{"formula": "Ca2GaTe4", "sg": "P21/m", "xc": "GGA-PBEsol", "density of states within about 0.4 eV of the Fermi energy [states/eV per atom]": 0.119}
{"formula": "PdGeF6", "sg": "R-3m", "xc": "GGA-PBEsol", "remark": "doubtful", "volume per atom [A^3/atom]": 16}
{"formula": "V2NiAs", "sg": "P2_1/m", "xc": "r²SCAN", "density of states within about 0.2 eV of the Fermi energy [states/eV per atom]": 0.790}
{"formula": "Nb4SnC3", "sg": "P6_3/mmc", "xc": "r2SCAN+rVV10", "density of states within about 0.4 eV of the Fermi energy [states/eV per atom]": 0.403}
{"formula": "ZrWSnS6", "sg": "P3m1", "xc": "rev-vdW-DF2", "volume per atom [A^3/atom]": 21}
{"formula": "LiICl2", "sg": "P6_3/mmc", "xc": "N12-SX", "calculated band gap [eV]": 2.1}
{"formula": "LaYCu2O4", "sg": "P-3m1", "xc": "GGA-PBEsol", "C33 [GPa]": 239.0, "C44 [GPa]": 11.23, "Poisson's ratio ν_H in the Hill approximation": 0.387, "polycrystalline longitudinal elastic wave velocity v_l [km/s]": 5.421, "aggregate shear-wave velocity V_S [km/s]": 2.327, "Debye temperature from elastic wave velocities [K]": 308.0}
{"formula": "MgCdZn4Te6", "sg": "P3m1", "xc": "GGA-PBEsol", "electron band mass [m_e]": 0.09}